Calculated properties

- Ta6MoFe (I4/mmm): r2SCAN formation energy -0.05 eV/atom
- DyRu2B (Pnma): r2SCAN formation energy -0.51 eV/atom
- CaRhBi (Pnma), no spin: r2SCAN formation energy -0.65 eV/atom
- HoAgSe2 (P212121): r2SCAN+rVV10 formation energy -1.42 eV/atom
- In4TiO8 (C2/m): HSE06 formation energy -1.89 eV/atom
- MgB9N (R-3m): r2SCAN formation energy -0.43 eV/atom
- Ca3Cr2Ti3O12 (Ia-3d): r2SCAN+U formation energy -3.16 eV/atom
- In7Ga(AsF6)8 (R-3): r2SCAN formation energy -2.24 eV/atom
- CdInSbTe (R3m): HSE06+D3 formation energy -0.28 eV/atom
- V2Mn4Al3 (I4/mmm): r2SCAN formation energy -0.27 eV/atom
- Ca8HfTi7Te8O48 (P312): HSEsol formation energy -2.40 eV/atom
- ErCd3 (Cmcm): r2SCAN formation energy -0.31 eV/atom
- AgGePS (Pca21): r2SCAN formation energy -0.18 eV/atom
- La2RuIn8 (P4/mmm): r2SCAN+rVV10 formation energy -0.50 eV/atom
- Zn2SnO4 (Pbam): r2SCAN+rVV10 formation energy -1.76 eV/atom
- ErFe6Al6 (Immm): r2SCAN formation energy -0.34 eV/atom